Simulation summary

With r2SCAN meta-GGA, we obtain for RuCo4NiCu2 intermetallic [Immm, #71] a formation energy of 0.1 eV per atom. Calculations on Zr2Zn2GaAl [P-6m2] with PET-MAD-S 1.6 (machine-learned potential) yield a formation energy of -0.5 eV per atom. With rVV10, we obtain for NbV3O10 (niobium vanadium oxide) [Pm, #6] a formation energy of -2.5 eV per atom. With PBEsol+D3(BJ), we obtain for Ba2Ag2S2Se [C2/m, #12] (remark: doubtful: it includes the strain energy of another functional's geometry) a formation energy of -1.2 eV per atom. With DFT-LDA, we obtain for Y2Fe3RuAs2P2 [C2] (remark: doubtful: it includes the strain energy of another functional's geometry) a formation energy of -0.9 eV per atom. Calculations on Ag4SiSe4 [Cm] with r2SCAN+D3(BJ) (remark: doubtful: it includes the strain energy of another functional's geometry) yield a formation energy of -0.2 eV per atom. With BEEF-vdW, we obtain for RuIr2Co2 intermetallic [R-3m, #166] (remark: doubtful: it includes the strain energy of another functional's geometry) a formation energy of 0.1 eV per atom. With r2SCAN+SOC, we obtain for BaCa4Te3Se2 [Cm, #8] (remark: doubtful: it includes the strain energy of another functional's geometry) a formation energy of -2.1 eV per atom. With HSE06 hybrid DFT, we obtain for CuPS3 [C2/m, #12] a formation energy of -0.3 eV per atom. With rev-vdW-DF2, we obtain for Sc4Zn [I4/mmm] (remark: doubtful: it includes the strain energy of another functional's geometry) a formation energy of -0.1 eV per atom. With MACE-MPA-0 (machine-learned potential), we obtain for CsRb3RhO4 (cesium rubidium rhodium oxide) [Cm, #8] a formation energy of -1.2 eV per atom. Calculations on Hf2WCr3 intermetallic [R-3m, #166] with r2SCAN meta-GGA yield a formation energy of 0.0 eV per atom. Calculations on Sn2Cd6TeSSe6 [Amm2, #38] with HSE06 hybrid DFT (remark: doubtful: it includes the strain energy of another functional's geometry) yield a formation energy of -0.5 eV per atom. With MACE-MPA-0 (machine-learned potential), we obtain for Mn4AuC2As [P-6m2, #187] a formation energy of -0.1 eV per atom. Calculations on CdHgZn2Te4 [I-4] with SCAN+rVV10 yield a formation energy of -0.4 eV per atom. Calculations on TaRhNiZn intermetallic [I-4m2, #119] with WC yield a formation energy of -0.4 eV per atom. Calculations on NbNiAl2 [I-4m2] with PET-OMat-S (machine-learned potential) yield a formation energy of -0.3 eV per atom. With PET-MAD-S 1.6 (machine-learned potential), we obtain for HgZn2Te3 (mercury zinc telluride) [I-4m2, #119] a formation energy of -0.5 eV per atom. With DFT (PBEsol), we obtain for Rb2KNaPb4Sb4 [Cm] a formation energy of -0.3 eV per atom. With HSE06 hybrid DFT, we obtain for Mg3PtPd2 intermetallic [P4/mmm, #123] (remark: doubtful: it includes the strain energy of another functional's geometry) a formation energy of -0.9 eV per atom. Calculations on Rb2Co2NiS4 (rubidium cobalt nickel sulfide) [Fmmm, #69] with SevenNet-l3i5 (machine-learned potential) (remark: doubtful: it relaxed to a cell whose proportions differ from the given one's by over 8%) yield a formation energy of -0.7 eV per atom. With DFT (PBEsol), we obtain for BaZn intermetallic [Pm-3m, #221] a formation energy of -0.1 eV per atom. With DFT (PBEsol), we obtain for MnNi6Sb (manganese nickel antimonide) [P-6m2, #187] (remark: not the ground state) a formation energy of -0.1 eV per atom. With SevenNet-l3i5 (machine-learned potential), we obtain for MnFe6Ni7 intermetallic [P4/mmm, #123] a formation energy of -0.1 eV per atom.